Computed values

| Compound | Space group | Method | Result |
|---|---|---|---|
| Ag2MgSiS4 | I-42m, tetragonal | Boltzmann equation in r²SCAN | relative coherence contribution to the lattice thermal conductivity at 300 K (BTE, r2SCAN) 18.45 %; κ_L anisotropy (max/min) at 300 K from the r²SCAN phonon BTE 1.80; lattice contribution to the thermal conductivity along the least conducting axis at 300 K, calculated by solving the BTE with the r²SCAN functional 0.77 W m⁻¹ K⁻¹; mean phonon Γ/ω at 300 K (r2SCAN BTE) 5.15 %; κ_l,avg (300 K, phonon BTE, r2SCAN) 1.18 W m⁻¹ K⁻¹ |
| YAlTeO6 | P-31c | Boltzmann equation in r²SCAN | relative coherence contribution to the lattice thermal conductivity at 300 K (BTE, r2SCAN) 2.76 %; κ_L anisotropy (max/min) at 300 K from the r²SCAN phonon BTE 1.28; lattice contribution to the thermal conductivity along the least conducting axis at 300 K, calculated by solving the BTE with the r²SCAN functional 9.87 W m⁻¹ K⁻¹; mean phonon Γ/ω (r2SCAN, 300 K) 0.9 %; Tr(κ_L)/3 (r2SCAN, T = 300 K) 11.68 W m⁻¹ K⁻¹ |